Calculated properties

LDA on r2SCAN+rVV10 geometries run on a free-standing (100) film of 6 cation layers cut from polar orthorhombic (Pca21) HfO2, polar axis c, 1×2 cell, bare, doped with 1 Al for Hf and 1 F for O per 51 Å² cell, dopants in the second cation layer (remark: the same calculation in r2SCAN+rVV10 missed its lab check; includes a lasting rearrangement of the host; the doped film is only metastable with the dopants in the middle; includes a rearrangement of a face with the dopants in the middle) finished: ΔE_seg vs. mid-slab site (< 0 if segregation is favored) = -0.597 eV per Al